DFT results

At the r2SCAN + a Boltzmann size-effect model level, Nb5B6 (niobium boride) (space group Cmmm) ((010) top surface, current along [100], single crystal with fully diffuse surfaces, with the a axis shorter than b) (remark: not checked against measurements; its bulk resistivity comes from a calculation that missed its lab check) shows a ρ_film (5 nm, 295 K) of 19.1 μΩ cm, a ρ_film (10 nm, 295 K) of 15.2 μΩ cm and a ρ_film (20 nm, 295 K) of 13.0 μΩ cm.